LDA on r²SCAN+rVV10 geometries gives a free-standing HfO₂ slab (parent phase: monoclinic P21/c, orientation: (1̄11), cation layers: 6) (bare, doped with 1 Ce for Hf per 44 Å² cell, dopants in the second cation layer) (remark: not checked against measurements) a solution energy (taking up fluorite CeO2 and giving off monoclinic HfO2) of 0.881 eV per Ce and a vacuum-level offset of the doped film minus that of the undoped film (dopant-side face relative to the opposite face) of 0.00 eV.